Simulation summary

gas-phase dissociative ionization e⁻ + ZrEt4 → ZrEt3⁺ (rearranged) + C2H5 + 2 e⁻
functional: PBE0-D3(BJ)//ωB97X-D3(BJ)
remark: not checked against measurements
thermochemical threshold at 0 K: 7.70 eV

the gas-phase dissociative electron attachment e⁻ + W(CO)5(NH3) → W(CO)5⁻ + NH3
functional: r²SCAN-D4//ωB97X-D3(BJ)
remark: not checked against measurements
thermochemical threshold at 0 K: -0.94 eV

dissociation of an isolated SeOCl molecule into SeCl and O⁻ upon capture of a free electron
functional: PBE0-D3(BJ)//ωB97X-D3(BJ)
remark: not checked against measurements
thermochemical threshold at 0 K: 2.58 eV

the gas-phase dissociative electron attachment e⁻ + InH2(iPr) → InH(iPr)⁻ + H
functional: CCSD(T)//ωB97X-D3(BJ)
remark: not checked against measurements
thermochemical threshold at 0 K: 1.57 eV

electron-induced dipolar dissociation of gaseous TeBr4 into Br⁻ and TeBr3⁺
functional: ωB97M-V//ωB97X-D3(BJ)
remark: not checked against measurements
thermochemical threshold at 0 K: 6.04 eV

gas-phase dissociative electron attachment e⁻ + In(MeCp) → In⁻ + MeCp
functional: PBE0-D3(BJ)//ωB97X-D3(BJ)
remark: not checked against measurements; an atom's spin-orbit lowering may be too small
thermochemical threshold at 0 K: 2.62 eV

gas-phase dissociative ionization e⁻ + MoO2(OMe) → MoO2⁺ + OCH3 + 2 e⁻
functional: CCSD(T)//ωB97X-D3(BJ)
remark: not checked against measurements; some of this molecule's thresholds have a large triples correction
thermochemical threshold at 0 K: 13.01 eV

dissociation of an isolated BO(OH) molecule into B(OH) and O⁻ upon capture of a free electron
functional: B2GP-PLYP-D3(BJ)//ωB97X-D3(BJ)
remark: not checked against measurements
thermochemical threshold at 0 K: 6.35 eV

gas-phase EI fragmentation pathway VOF + e⁻ → VF + O⁺ + 2e⁻
functional: r²SCAN-D4//ωB97X-D3(BJ)
remark: not checked against measurements
thermochemical threshold at 0 K: 20.14 eV

dissociation of an isolated RhF5 molecule into RhF4 and F⁻ upon capture of a free electron
functional: B2GP-PLYP-D3(BJ)//ωB97X-D3(BJ)
remark: not checked against measurements
thermochemical threshold at 0 K: -1.86 eV

gas-phase EI fragmentation pathway HfCl2Br + e⁻ → HfCl2 + Br⁺ + 2e⁻
functional: B2GP-PLYP-D3(BJ)//ωB97X-D3(BJ)
remark: not checked against measurements; spin-contaminated
thermochemical threshold at 0 K: 16.24 eV

the gas-phase dissociative ionization e⁻ + Co(CO)(NO)(PH3) → Co(CO)(NO)⁺ + PH3 + 2 e⁻
functional: ωB97M-V//ωB97X-D3(BJ)
remark: not checked against measurements; unsure, as CCSD(T) disagrees; spin-contaminated
thermochemical threshold at 0 K: 8.26 eV

the gas-phase dissociative ionization e⁻ + AlMeF2 → AlMeF + F⁺ + 2 e⁻
functional: ωB97M-V//ωB97X-D3(BJ)
remark: not checked against measurements
thermochemical threshold at 0 K: 24.26 eV

the gas-phase dissociative electron attachment e⁻ + LaCl3(C2H4) → LaCl2(C2H4)⁻ + Cl
functional: CCSD(T)//ωB97X-D3(BJ)
remark: not checked against measurements
thermochemical threshold at 0 K: 3.04 eV

the gas-phase dissociative electron attachment e⁻ + Mo(PF3) → Mo⁻ + PF3
functional: CCSD(T)//ωB97X-D3(BJ)
remark: not checked against measurements; a ground state's spin is unsure
thermochemical threshold at 0 K: -0.63 eV

the gas-phase dissociative electron attachment e⁻ + GeFCl → GeCl⁻ + F
functional: PBE0-D3(BJ)//ωB97X-D3(BJ)
remark: not checked against measurements
thermochemical threshold at 0 K: 3.98 eV

gas-phase dissociative ionization e⁻ + MoCl4(OtBu) → MoCl4⁺ + OtBu + 2 e⁻
functional: B2GP-PLYP-D3(BJ)//ωB97X-D3(BJ)
remark: not checked against measurements
thermochemical threshold at 0 K: 11.43 eV

e + IrHCl → Cl + IrH+ + 2e (dissociative ionization, gas phase)
functional: CCSD(T)//ωB97X-D3(BJ)
remark: not checked against measurements
thermochemical threshold at 0 K: 12.06 eV

e + WCl(OH) → OH + WCl+ + 2e (dissociative ionization, gas phase)
functional: r²SCAN-D4//ωB97X-D3(BJ)
remark: not checked against measurements; a ground state's spin is unsure
thermochemical threshold at 0 K: 12.63 eV

capture of a free electron by vapor-phase MoOCl(OH) with dissociation to MoOCl⁻ + OH
functional: B2GP-PLYP-D3(BJ)//ωB97X-D3(BJ)
remark: not checked against measurements; a ground state's spin is unsure
thermochemical threshold at 0 K: 3.15 eV

e + MnH(CO)5 → CO + MnH(CO)4+ + 2e (dissociative ionization, gas phase)
functional: B2GP-PLYP-D3(BJ)//ωB97X-D3(BJ)
remark: not checked against measurements; a ground state's spin is unsure
thermochemical threshold at 0 K: 11.38 eV

gas-phase EI fragmentation pathway ZrO(OH)2 + e⁻ → Zr(OH)2 + O⁺ + 2e⁻
functional: B2GP-PLYP-D3(BJ)//ωB97X-D3(BJ)
remark: not checked against measurements; a ground state's spin is unsure
thermochemical threshold at 0 K: 21.24 eV

e + CCl2Br2 → Br + CCl2Br+ + 2e (dissociative ionization, gas phase)
functional: PBE0-D3(BJ)//ωB97X-D3(BJ)
thermochemical threshold at 0 K: 10.13 eV

gas-phase dissociative ionization e⁻ + P(NMe2) → P⁺ + NMe2 + 2 e⁻
functional: CCSD(T)//ωB97X-D3(BJ)
remark: not checked against measurements; spin-contaminated
thermochemical threshold at 0 K: 13.26 eV